According to PBEsol, a (001) film of Sc2NiAl4Si2 (about 9 Å thick (on the ordered crystal's own axes), with Mg for the outermost Sc) has a nearest-neighbor distance averaged over all atoms of 2.567 Å, a thickness between the outermost atoms of 7.264 Å and a substituent–host nearest-neighbor distance in the film of 2.846 Å. At the HSE06 level, the MgY4Zn2Al(10-10) surface in R-3m, rhombohedral (5.9 Å thick film) shows a work function φ of 3.29 eV. At the r²SCAN level, Co substituting for Pb in PbO2 in Pnma (1 in 8) shows an energy of substitution of 0.69 eV. As measured, MnO2 (β, P42/mnm) has an electron affinity of 5.29 eV (pyrolytic, n-type, high vacuum after heat treatment). According to r²SCAN, the manganese dioxide(110) surface in I4/m, tetragonal (20.6 Å thick film) (remark: not the ground state) has a conduction band minimum below the vacuum level of 7.13 eV. According to r²SCAN, the Tl2PtCl4Br2(101) surface in I4/mmm, tetragonal (11.4 Å thick film) has an IP of 6.90 eV. According to PET-OMat-S+D3(BJ) (machine-learned potential), Ga2AlInSe2S2 in Cm, monoclinic has a volume of 24.0 Å^3/atom. According to MACE-MPA-0 (machine-learned potential), CuAu-type copper indium sulfide has an elastic stiffness constant C44 of 31.38 GPa and a Hill-averaged Poisson ratio of 0.335. As measured, AlNb2C (MAX phase) has a band gap of 0 eV (metallic, no gap). At the HSE03 level, AlNb2C in Cm, monoclinic shows a calculated band-gap energy of 0.00 eV.